When monoclinic Sc2Ti2O7 [C2/m, monoclinic] is calculated with r²SCAN+D4, the shear modulus is 51 GPa and the Young's modulus is 138 GPa.
We ran DFT (r2SCAN) on triclinic CoNi7Ge8 [P-1, triclinic] and found that its net magnetic moment is 0.00 μB per atom.